Computed values

We ran harmonic transition-state theory on optB88-vdW//rev-vdW-DF2 on the reaction Ir(C2H4)2(Cp)* → Ir(cyclo[CCHCHCHCH])(C2H4)2* + H* on Ir(111) (remark: the same calculation in rev-vdW-DF2 missed its lab check on barriers; the barrier may be too low, as DFT didn't follow the whole path; no saddle, as the path falls straight to the products) and found that its log10 k<sub>fwd</sub> (s⁻¹) at 200 °C is 12.4, its log10 k<sub>fwd</sub> (s⁻¹) at 300 °C is 12.5, its log10 k<sub>fwd</sub> (s⁻¹) at 400 °C is 12.7, its log10 of the reverse rate constant in s⁻¹ at 300 °C, per site at unit coverages is -9.8 and its log10 γ at 300 °C, γ = reaction probability per gas-surface collision is 0.0.

We ran harmonic transition-state theory on rev-vdW-DF2 on the reaction MoO2Br2* → MoOBr2* + O* on Mo(110) precovered with 10.7 H per nm² (1.12 nm² cell) (remark: this method missed its lab check on clean surfaces' barriers; it may split as it lands; the layer rearranges into a higher form than its reference, and a lower one may exist; may be too fast, as any rise to the separated fragments isn't counted) and found that its log10 k<sub>fwd</sub> (s⁻¹) at 200 °C is 7.9, its log10 k<sub>fwd</sub> (s⁻¹) at 300 °C is 8.7 and its log10 k<sub>fwd</sub> (s⁻¹) at 400 °C is 9.3.

We ran harmonic transition-state theory on RPBE//rev-vdW-DF2 on the reaction Ru(CH3C(O)CHC(CH2)O)(acac)(CO)2* → Ru(acac)(CO)2* + CH3C(O)CHC(CH2)O* on Ru(0001) (acac: acetylacetonate) (remark: no saddle, as the path falls straight to the products) and found that its log10 k<sub>fwd</sub> (s⁻¹) at 200 °C is 5.7, its log10 k<sub>fwd</sub> (s⁻¹) at 300 °C is 6.7, its log10 k<sub>fwd</sub> (s⁻¹) at 400 °C is 7.5 and its log10 of the reverse rate constant in s⁻¹ at 300 °C, per site at unit coverages is 3.1.

When CH<sub>3</sub>C(O)O* dissociation to CH<sub>3</sub>CO* + O* at the (111) surface of copper is calculated with harmonic transition-state theory on RPBE//rev-vdW-DF2, the log10 k<sub>fwd</sub> (s⁻¹) at 200 °C is -10.2, the log10 k<sub>fwd</sub> (s⁻¹) at 300 °C is -6.3, the log10 k<sub>fwd</sub> (s⁻¹) at 400 °C is -3.6 and the log10 of the reverse rate constant in s⁻¹ at 300 °C, per site at unit coverages is 9.6.

We ran harmonic transition-state theory on RPBE//rev-vdW-DF2 on splitting of chemisorbed AlClF into adsorbed AlF and a chlorine adatom on Al-terminated Al<sub>3</sub>Ta(110) and found that its log10 k<sub>fwd</sub> (s⁻¹) at 200 °C is 3.8, its log10 k<sub>fwd</sub> (s⁻¹) at 300 °C is 5.3, its log10 k<sub>fwd</sub> (s⁻¹) at 400 °C is 6.3 and its log10 of the reverse rate constant in s⁻¹ at 300 °C, per site at unit coverages is 8.2.

When the bond-breaking step that turns adsorbed CH<sub>3</sub>CH into adsorbed CH<sub>2</sub>CH plus hydrogen adatom on N/Ti-terminated TiN(100) is calculated with harmonic transition-state theory on r2SCAN+rVV10//rev-vdW-DF2 (remark: the same calculation in rev-vdW-DF2 missed its lab check on barriers), the log10 k<sub>fwd</sub> (s⁻¹) at 200 °C is 2.4, the log10 k<sub>fwd</sub> (s⁻¹) at 300 °C is 4.3, the log10 k<sub>fwd</sub> (s⁻¹) at 400 °C is 5.6 and the log10 of the reverse rate constant in s⁻¹ at 300 °C, per site at unit coverages is 4.3.

When C<sub>2</sub>H<sub>6</sub>_ad → 2 CH<sub>3</sub>_ad on Al/Sc-terminated Al<sub>3</sub>Sc(111) is calculated with harmonic transition-state theory on RPBE//rev-vdW-DF2 (remark: the reactant is unbound in this method, so this means little), the log10 k<sub>fwd</sub> (s⁻¹) at 200 °C is -13.7, the log10 k<sub>fwd</sub> (s⁻¹) at 300 °C is -9.0 and the log10 k<sub>fwd</sub> (s⁻¹) at 400 °C is -5.6.

We ran harmonic transition-state theory on RPBE//rev-vdW-DF2 on the reaction cyclo[CH2CHCHCHCHCH]* → C6H6* + H* on Ru/Si-terminated CsCl-type RuSi(110) and found that its log10 k<sub>fwd</sub> (s⁻¹) at 200 °C is 8.0, its log10 k<sub>fwd</sub> (s⁻¹) at 300 °C is 9.1, its log10 k<sub>fwd</sub> (s⁻¹) at 400 °C is 9.9 and its log10 of the reverse rate constant in s⁻¹ at 300 °C, per site at unit coverages is 6.3.

When the reaction TaH3(Cp)* → TaH3* + (Cp)* on Si-terminated TaSi2(10-12) is calculated with harmonic transition-state theory on r2SCAN+rVV10//rev-vdW-DF2 (remark: the same calculation in rev-vdW-DF2 missed its lab check on barriers; the surface itself rearranges; a much lower path may exist; DFT didn't follow the whole path), the log10 k<sub>fwd</sub> (s⁻¹) at 200 °C is -16.8, the log10 k<sub>fwd</sub> (s⁻¹) at 300 °C is -11.7, the log10 k<sub>fwd</sub> (s⁻¹) at 400 °C is -8.1 and the log10 of the reverse rate constant in s⁻¹ at 300 °C, per site at unit coverages is 0.7.

We ran harmonic transition-state theory on optB88-vdW//rev-vdW-DF2 on the reaction cyclo[CH2CH2CH2CH2CH2]* → cyclo[CH2CH2CH2CH2CH]* + H* on Si-terminated TiSi(210) (axes b < c < a) (remark: the same calculation in rev-vdW-DF2 missed its lab check on barriers) and found that its log10 k<sub>fwd</sub> (s⁻¹) at 200 °C is 1.9, its log10 k<sub>fwd</sub> (s⁻¹) at 300 °C is 3.5, its log10 k<sub>fwd</sub> (s⁻¹) at 400 °C is 4.7, its log10 of the reverse rate constant in s⁻¹ at 300 °C, per site at unit coverages is 7.9 and its log10 γ at 300 °C, γ = reaction probability per gas-surface collision is -7.1.

When the reaction Ti(N(CH3)2)2Cl2* → Ti(CH3NCH2)(N(CH3)2)Cl2* + H* on Al-terminated Al3Ti(110) is calculated with harmonic transition-state theory on rev-vdW-DF2 (remark: this method missed its lab check on barriers), the log10 k<sub>fwd</sub> (s⁻¹) at 200 °C is -2.1, the log10 k<sub>fwd</sub> (s⁻¹) at 300 °C is 0.6, the log10 k<sub>fwd</sub> (s⁻¹) at 400 °C is 2.4, the log10 of the reverse rate constant in s⁻¹ at 300 °C, per site at unit coverages is 3.7 and the log10 γ at 300 °C, γ = reaction probability per gas-surface collision is -2.7.

We ran harmonic transition-state theory on optB88-vdW//rev-vdW-DF2 on the reaction Rh(acac)(CO)2* → Rh(CH3C(O)CHC(CH2)O)(CO)2* + H* on Rh(111) precovered with 5.7 NH per nm² (1.57 nm² cell, acac: acetylacetonate) (remark: the same calculation in rev-vdW-DF2 missed its lab check on clean surfaces' barriers; the barrier may be too high, as the path starts above the reactants' lowest state; may be too fast, as any rise to the separated fragments isn't counted) and found that its log10 k<sub>fwd</sub> (s⁻¹) at 200 °C is 3.4, its log10 k<sub>fwd</sub> (s⁻¹) at 300 °C is 4.8, its log10 k<sub>fwd</sub> (s⁻¹) at 400 °C is 5.8 and its log10 of the reactive sticking coefficient at 300 °C, neglecting site blocking by the layer is 0.0.